DFT results

* pre-reaction complex of the gas-phase protolysis AlH(CH₃)₂ + CH₃C(O)OH → Al(CH₃C(O)O)(CH₃)₂ + H₂, singlet: ωB97M-V//ωB97X-D3(BJ) (remark: not checked against measurements) enthalpy at 298 K relative to the separated reactants -112.4 kJ/mol
* single P adatom on the Pt(100) surface: r²SCAN+rVV10 (remark: this method missed its lab check on barriers) hopping diffusion barrier in the easiest direction 1.375 eV
* a shorted capacitor of polar (Pca21) Hf0.5Zr0.5O2 (001) between W(110) electrodes, 8 cation planes thick, ordered alloy, bcc W strained to fit the film, abrupt single-domain model, polarization counted from cubic fluorite, with Pt in place of the metal of the electrode's first plane at its top interface: PBEsol on r²SCAN+rVV10 geometries (remark: not checked against measurements; an electrode reconstructed; such voltages were far off in lab checks, mostly with the wrong sign) built-in voltage (top electron barrier minus bottom, at zero displacement field) 0.67 V
* gaseous LaCl3(NMe3), name: trichloro(trimethylamine)lanthanum: ωB97X-D3(BJ) Hirshfeld charge on the La atom 0.73 e, Hirshfeld charge on each Cl atom -0.35 e, Hirshfeld charge on the trimethylamine ligand 0.33 e
* amorphous InGaZnO₄ quenched at 3 K/ps, Ga atom (bonded to 4 O; 1.95 Å from the defect) at an O vacancy with one H 4.4 Å away (charge +1; as H on metal; the missing O was bonded to 2 Ga and 1 Zn; the metals nearest to the vacant site are Ga at 1.8 Å, Ga at 2.0 Å, Zn at 2.7 Å, Zn at 2.9 Å and Zn at 3.2 Å): LAK on r²SCAN geometries (remark: such values missed their lab check; a learned potential made the glass) quadrupole coupling C_Q of ⁷¹Ga 17.6 MHz
* WSi₂ [I4/mmm], phosphorus trapped by the silicon vacancy: PBEsol on rescaled r²SCAN geometries (remark: not checked against measurements) log10 of the vacancies per host atom needed to trap half of the P (100 °C) -111.0, log10 of the vacancies per host atom needed to trap half of the P (400 °C) -61.5, log10 of the vacancies per host atom needed to trap half of the P (800 °C) -38.5
* the aqueous cleavage of the Ge-O bond of Ge(GeH3)(OH)2-OGeH3 (a cluster model of germanium's native oxide) by acid hydrolysis with H3O⁺, 3 further explicit waters, etchant at 1 mol/L, associative path: ωB97M-V/C-PCM//B3LYP-D4 (remark: this method missed its lab check; probably too high, as the hydronium must stay beside the bond) Gibbs energy of the reactant complex relative to the separated reactants (25 °C) 17.4 kJ/mol, Gibbs energy of the first transition state relative to the separated reactants (Ge-O forms and H transfer, 25 °C) 39.7 kJ/mol, Gibbs energy of the intermediate relative to the separated reactants (adduct, 25 °C) 37.3 kJ/mol, Gibbs energy of the second transition state relative to the separated reactants (Ge-O breaks and H transfer, 25 °C) 43.8 kJ/mol, Gibbs energy of the product complex relative to the separated reactants (25 °C) 36.2 kJ/mol
* alpha-Al₂O₃ [R-3c], Zr_{Al}–Ca_{Al} center, in its lowest form at each charge: DD-r²SCAN (remark: the supercell may bias an open shell's anisotropy; not checked against measurements) slope of the formation energy with tensile biaxial strain in the (001) plane (charge -1, Fermi level at the valence band top) -930 meV/%, slope of the formation energy with tensile strain under uniaxial stress along [100] (charge -1, Fermi level at the valence band top) -328 meV/%
* bare AlN(10-10), ordered monolayer of the sulfonic acid C4H10O3S (R-SO3H → RSO3* + H*, R = butyl, H* on a surface anion), 2.59 molecules per nm², 2 per cell: r²SCAN+rVV10 on rev-vdW-DF2 geometries (remark: this kind of calculation missed its lab check; such changes were mostly too negative) change in work function on coating (the step in the vacuum level, with no band bending) -0.34 eV
* Mo₃Si [Pm-3n], V impurity, rich limits set by the pure elements or spontaneous vacancies, ignoring other compounds: DFT (r2SCAN) (remark: this method missed its lab check) equilibrium activation energy of diffusion by Mo vacancies, from its most stable site (Mo-rich) 5.29 eV, equilibrium activation energy of diffusion by Mo vacancies, from its most stable site (Si-rich) 4.85 eV
* β-phase Si₃N₄ (0001) surface functionalized with fluorine at 6.0 atoms/nm² and NH at 6.0 groups/nm², etch step (*N)2(*NH)SiF + HF(g) + NH3(g) → (*N)(*NH)SiF2 + *NH + NH3(g) (HF breaking the Si-N back bond (to *N), with NH3 as the proton's relay), 1.50 nm² cell: rev-vdW-DF2//r²SCAN+rVV10 (remark: not checked against measurements) co-adsorption energy of both molecules before reaction (negative if bound) -1.16 eV
* pre-reactive complex for the protonolysis reaction In(NH₂)₂F + NH₃ → In(NH₂)₃ + HF in the gas phase, singlet: PW6B95-D3(BJ)//ωB97X-D3(BJ) (remark: not checked against measurements) enthalpy at 298 K relative to the separated reactants -83.4 kJ/mol
* amorphous 3:1:1 indium-gallium-zinc oxide, In atom (bonded to 6 O; 3.07 Å from the defect) at an O vacancy with one H 2.2 Å away (charge -1; as H on metal; the missing O was bonded to 2 In and 1 Zn; the metals nearest to the vacant site are In at 1.6 Å, Zn at 1.7 Å, In at 2.4 Å, Ga at 3.3 Å and In at 3.5 Å): HSE06 on r²SCAN geometries (remark: such values missed their lab check, which had only other elements; a learned potential made the glass; it may ionize in a larger cell; metals trap two of the electrons, and in HSE06 such forms are almost never as stable as charge +1) quadrupole coupling C_Q of ¹¹⁵In 210 MHz
* MoCl₅ on hydroxylated wurtzite ZnO(0001) (5.6 bridging OH/nm²), coverage 0.92 per nm², reacted: split into MoCl4 (on O and Zn) and Cl (on Zn), 1 Mo-Cl bond opened: rev-vdW-DF2//r²SCAN+rVV10 (remark: not checked against measurements; the slab has an unscreened polarization field; other products may be lower) reactive adsorption energy from the gas (negative if exothermic) -4.77 eV
* amorphous 1:1:2 indium-gallium-zinc oxide, O atom (bonded to 1 Ga and 2 Zn; 2.92 Å from the defect) at an O vacancy holding one H (charge +1; as H on metal; the missing O was bonded to 1 Ga and 2 Zn; nearest metals Ga at 1.9 Å, Zn at 1.9 Å, Zn at 2.5 Å, Ga at 3.3 Å and Zn at 3.4 Å): LAK on r²SCAN geometries (remark: such values missed their lab check; a learned potential made the glass) quadrupole coupling C_Q of ¹⁷O 3.69 MHz
* amorphous In-Ga-Zn oxide (In:Ga:Zn = 1:3:2), O atom (bonded to 1 In and 2 Ga; to 1 In, 2 Ga and 1 Zn without the defect; 3.23 Å from the defect) at interstitial H (charge -1; as H on metal; nearest metals In at 1.8 Å, In at 2.3 Å, Ga at 2.4 Å, Ga at 2.7 Å and Ga at 3.1 Å): LAK on r²SCAN geometries (remark: such values missed their lab check; a learned potential made the glass; usually not the lowest form at this charge; includes a lasting rearrangement of the glass) quadrupole coupling C_Q of ¹⁷O 3.95 MHz
* an As vacancy near the interface of pseudomorphic In0.5Ga0.5P on GaAs(001), 7.7 Å into the GaAs from interface 1, at a site bonded to 4 Ga: hybrid DFT (HSE06) (remark: one site in one model; the defect moves or rebonds away from this site; this method missed its lab check) isotropic Ga-69 hyperfine coupling of the atom with the most spin (charge state -2) -152.2 MHz
* palladium replacing one host atom in the outermost plane of the tantalum (110) surface: rev-vdW-DF2 height of Pd above the clean surface's top atoms -0.11 Å, displacement of Pd from the lattice site 0.11 Å, distance from Pd to the nearest Ta 2.71 Å, Bader charge of Pd -1.05 e, largest displacement of a host atom 0.04 Å
* Ta₂N [P-31m], Fe impurity, rich limits set by the pure elements or spontaneous vacancies, ignoring other compounds: PBEsol on r²SCAN geometries (remark: not checked against measurements) equilibrium activation energy of diffusion as an interstitial, from its most stable site (Ta-rich) 3.67 eV, equilibrium activation energy of diffusion as an interstitial, from its most stable site (N-rich) 5.25 eV
* fluorinated monoclinic HfO₂(-111) surface (18.3 F/nm²), intact adsorbed benzotriazole, coverage 0.76 per nm²: r²SCAN on r²SCAN+rVV10 geometries (remark: the surface is metastable, as it has a lower form; a bond of the surface opens) shift of the vacuum level by the adsorbate (relative to the adsorbate-free surface) -1.58 eV
* Ta₄N₃ [I4/mmm], interstitial titanium (Tiᵢ) diffusion, vacancy-ordered rock-salt structure: RPBE on r²SCAN geometries (remark: not checked against measurements) migration barrier (within the (001) plane) 2.36 eV, migration barrier (in all three dimensions) 2.51 eV, solution energy at the highest saddle (against bulk Ti) 8.99 eV
* SiH2CH3 adsorbed on Si-terminated CoSi2(111) precovered with 3.6 CO per nm², 1.12 nm² cell: r²SCAN+rVV10//rev-vdW-DF2 (remark: the same calculation in rev-vdW-DF2 missed its lab check on clean surfaces) formation energy (against CH4(g), SiH4(g) and H2(g)) -0.67 eV, change in adsorption energy from the clean surface (positive if weaker) 0.08 eV
* Si-doped wurtzite Zn₀.₆₇Mg₀.₃₃O with Si on 2.08% of cation sites and charge-compensating vacancies on 2.08% of cation sites, stress-free, one quasi-random Zn30Mg16SiO48 cell, uniform polarization reversal through the layered hexagonal structure: DFT (r2SCAN) (remark: the same calculation in r2SCAN+rVV10 missed its lab check; real films switch at far lower fields) intrinsic coercive field from the path's steepest slope (forward) 12.5 MV/cm, intrinsic coercive field from the path's steepest slope (backward) 11.3 MV/cm
* V_In close to the interface of Al₂O₃ and In-terminated InP(001), 6.5 Å into the InP from interface 1, the upper cation-terminated (001) face of InP against Al2O3, at a site bonded to 4 P: TASK (remark: one site in one model; a metastable level in HSE06; the same calculation in HSE06 missed its lab check) transition level above valence band of InP (-2/-3) 0.89 eV
* hydroxylated α-cristobalite SiO₂(101) (4.9 OH/nm², as single silanols) with 0.6 HCl/nm² added, recoil ejection of H2O from the surface, kick along the outward normal to the group H2O as a whole, which has no covalent bonds to the surface and whose O lies 0.34 Å below the highest atom, 1.63 nm² cell at 0 K, one trajectory after a recoil of 0.7042 eV: r²SCAN molecular dynamics (remark: may be off, as the trajectory didn't conserve energy well) magnetic moment within the H2O's atomic spheres (at 19.3 fs) 0.00 μB, magnetic moment within the H2O's atomic spheres (at 40.3 fs) 0.00 μB, magnetic moment within the H2O's atomic spheres (at 65.8 fs) 0.00 μB, magnetic moment within the H2O's atomic spheres (at 95.8 fs) 0.00 μB
* SiC [P6₃mc], Si interstitial at the C core of the vacancy-type Frank partial, 4H polytype, Burgers vector 1/4[0001], line along ⟨11-20⟩, fault plane (0001), lowest core structure found, one defect per 12.3 Å of line: HSE06 on r²SCAN geometries (remark: the same calculation in r2SCAN missed its lab check in Si; may include the metastable core's own relaxation) binding energy to the dislocation (positive if they attract, Fermi level at mid-gap, charge +1 at the core and +2 in the bulk) 7.17 eV, binding energy to the dislocation (positive if they attract, charge +2) 6.73 eV, binding energy to the dislocation (positive if they attract, charge 0) 8.24 eV
* B at the Σ7(111) twist GB in fcc Cu, most stable site, one solute atom per 1.16 nm²: DFT (r2SCAN) shortest B-Cu distance from the solute 1.97 Å, Bader charge of the B solute -0.22 e, Voronoi volume of the B solute 8.0 Å³
* cation–anion codoped Pca2₁ HfO₂ (Y on 3.12% of cation sites, H on 1.56% of anion sites), stress-free, one quasi-random Hf31YO63H cell, uniform polarization reversal with the polar and spacer layers swapping roles: r²SCAN+rVV10 (remark: not checked against measurements) energy of the reversed state relative to the start, with the dopants left in place 11.0 meV per formula unit, spontaneous polarization (half the charge switched along c) 52.5 μC/cm²
* substrate-free Hf₀.₅Zr₀.₅O₂ film 6 cation layers thick, cut parallel to the (001) plane of the tetragonal P42/nmc crystal, indexed on a 3.6 × 3.6 × 5.2 Å cell, Hf and Zr in alternate planes, at +1.5% biaxial strain, bare: r²SCAN+rVV10 (remark: not checked against measurements; it may have no barrier to the lower form; only metastable; the k-mesh can miss a band edge) electron affinity (from the bulk band edge, mean of both faces) 3.42 eV
* H_O defect, a single H in place of O, in a-SnO₂, charge +1, with H bonded to Sn at 1.88 Å, Sn at 1.97 Å, and 2.60 Å from the nearest O: DFT (r2SCAN) (remark: a learned potential made the glass; this method's wavenumbers just missed their lab check) highest harmonic wavenumber of H 1444 cm-1, Bader charge of H -0.46 e
* NbSi₂ [P6₂22], vacancy-assisted germanium migration, on Si's site, paired with a vacancy of Si, rich limits set by the pure elements or spontaneous vacancies, ignoring other compounds: DFT (r2SCAN) (remark: this method missed its lab check; diffusion in real samples may be far faster) activation energy of diffusion with equilibrium vacancies (Nb-rich) 2.28 eV, activation energy of diffusion with equilibrium vacancies (Si-rich) 3.08 eV
* BPSG with an atomic ratio B:P:Si = 3:2:14 (modeled as Si₂₈B₆P₄O₇₅), one HF molecule, at one cell's bottleneck, in a ring of 7 Si, 1 B, 3 P and 11 O atoms, centred 2.33 Å from the nearest atom of the undisturbed glass, closest contact H to O 1.65 Å, at the transition state: r²SCAN+rVV10 (remark: the glass is a bond-switching model; for the intact gas, which may also react with the glass) Bader charge of the molecule -0.04 e, bond length in the molecule 0.960 Å, largest displacement of an atom of the glass 0.26 Å, strain energy of the glass 0.21 eV